Crystal & Space group & System & Theory & Remark & Result & expt. \\
\hline
TaNbO5 & Pmc21 & neutral O interstitial, 28-atom cell, from the pure elements & SevenNet-l3i5 (machine-learned potential) & - & formation energy 1.47 eV & - \\
HfTiO4 & I-4m2 & (100) surface, 5.9 Å film & WC & - & IP 6.53 eV & - \\
BiSb5Te9 & Cm, monoclinic & free-standing 2D crystal, number of layers: 2 & r²SCAN+D3(BJ) & - & orientationally averaged effective hole mass (harmonic average) 0.635 m₀ & - \\
TiVS4 & P2/m, monoclinic & free-standing 2D crystal, number of layers: 2 & PBE+D3(BJ) & - & electronic density of states near the Fermi level (within about 0.2 eV) 0.559 states/eV per atom; spin polarization ratio near the Fermi energy 29.31 %; highest spin moment of any atom 0.462 Bohr magnetons & - \\
In4Ga2TeSe5 & Cm, monoclinic & - & HSE06@PBE & - & calculated Eg (direct) 0.891 eV & - \\
cubic BaSnO3 & - & antimony incorporated on the tin sublattice, 1 of 7 replaced & DFT (PBEsol) & doubtful & substitution energy 0.59 eV & - \\
hexagonal Li3P & P63/mmc & - & DFT (PBEsol) & - & E_form -0.70 eV atom⁻¹ & - \\
layered perovskite LiLaTiO4(100) & - & 9.4-Å-thick slab & DFT (PBE) & - & surface energy σ 0.81 J m⁻² & - \\
Zr2Ti2VN5 & Imm2, orthorhombic & - & DFT-LDA & - & net magnetic moment μ 0.00 μB/atom & - \\
alpha-Ti(0001) & P63/mmc, hexagonal & 13.7-Å-thick slab & DFT (PBE) & - & electronic density of states near the Fermi level (within about 0.2 eV) 1.487 states/eV per atom & - \\
Bi2O2Se & I4/mmm & (100) surface, 7.7 Å film & DFT (PBEsol) & - & CBM depth below vacuum 3.48 eV & - \\
HfSiO4 & I41md, tetragonal & - & r2SCAN meta-GGA & - & density 7.402 g/cm³; mean NN distance 1.804 Å; lattice parameter a 6.382 Å; c 5.961 Å; average distance from Si to its 6 nearest neighbors 1.840 Å; average distance from Hf to its 6 nearest neighbors 2.051 Å & HfSiO4 (zircon type (hafnon), I41/amd): density = 6.97 g/cm³ (synthetic) \\
HfSnGeSiO8 & C2 & - & PBE0@PBE & - & calculated bandgap energy 5.30 eV & - \\
HfZrC2 & P4/mmm & (110) surface, 7.0 Å film & DFT (PBEsol) & - & mean NN distance 2.262 Å; vertical distance between the film's topmost and bottommost nuclei 4.601 Å; smallest interatomic separation 2.215 Å & - \\
InGa3Te2S2 & P3m1, trigonal & - & PBE+D3(BJ) & - & lattice parameter a 3.924 Å; c 16.14 Å & - \\
ScCu2N2I(11-20) & P-6m2, hexagonal & 8.1-Å-thick slab & DFT (PBEsol) & - & calculated bandgap energy 0.00 eV & - \\
ordered Ga0.5Al0.5N(11-20) & R-3m, rhombohedral & 4.4-Å-thick slab & DFT (PBEsol) & - & surface energy σ 2.87 J m⁻² & - \\
Sn2GeSe6 & - & neutral tin-on-selenium antisite defect (next to 1 Ge and 2 Sn) in a sheet, 27-atom host supercell & DFT (PBEsol) & doubtful & CBM depth below vacuum 4.86 eV & - \\
ordered Ge0.5Si0.5O2 & C2221, orthorhombic & - & r2SCAN meta-GGA & - & electron effective mass m* 0.51 m₀ & - \\
NbOSe & P63mc, hexagonal & - & PBE+D3(BJ) & - & E_form -1.47 eV atom⁻¹ & - \\
PbCd4Se5 & Imm2 & (100) surface, 4.4 Å film & DFT (PBE) & - & IP 5.65 eV & - \\
Ag3Al4 & C2/m, monoclinic & - & DFT (PBEsol) & - & calculated bandgap energy 0.00 eV & - \\
In3AlAs3Bi & Amm2, orthorhombic & silicon incorporated on the bismuth sublattice, 1 of 4 replaced & r2SCAN meta-GGA & - & substitution energy 0.21 eV & - \\
InGaTe2 & - & Ge substituting for Ga in a sheet, 11.1% Ge & r2SCAN meta-GGA & doubtful & work function Φ 4.49 eV & - \\
Ba2Sr4PbSnO2 & P-4m2, tetragonal & - & SevenNet-0+D3(BJ) (machine-learned potential) & - & polycrystalline shear modulus in the Voigt-Reuss-Hill approximation 20.69 GPa; Hill Young's modulus EH 53.69 GPa; highest Γ-point phonon frequency of the simulation cell 308.7 cm-1; mixing enthalpy with respect to P4/mmm Sr6PbSnO2 and P4/mmm Ba6PbSnO2 16.93 meV per atom; polycrystalline Poisson's ratio ν (Hill average) 0.297; polycrystalline longitudinal sound velocity 3.582 km s⁻¹ & - \\
Cs12BiSb3 & Pm-3m, cubic & - & DFT (PBE) & - & volume per atom 51.8 A^3/atom & - \\
beta-CsCl(110) & - & 14.6-Å-thick slab & DFT (PBEsol) & - & CBM depth below vacuum 1.19 eV & - \\
ordered TiSi0.5Ge0.5 & P-6m2, hexagonal & - & r2SCAN meta-GGA & doubtful & electronic density of states near the Fermi level (within about 0.2 eV) 0.355 states/eV per atom & - \\
Ag2TaNbO6 & R-3, rhombohedral & - & MACE-MPA-0 (machine-learned potential) & - & volume per atom 12.6 A^3/atom & - \\
rock-salt NaBr & Fm-3m, cubic & - & TPSS & - & B0 18 GPa & bulk modulus = 19.5 GPa (ultrasonic) \\
KCdCl3(010) & Pnma, orthorhombic & 8.1-Å-thick slab & HSE06 hybrid DFT & - & calculated bandgap energy 5.07 eV & - \\
neighborite (NaMgF3) & - & (100) facet, 11.0-Å-thick slab & DFT (PBEsol) & - & mean NN distance 2.012 Å; vertical distance between the film's topmost and bottommost nuclei 10.19 Å; smallest interatomic separation 1.890 Å & - \\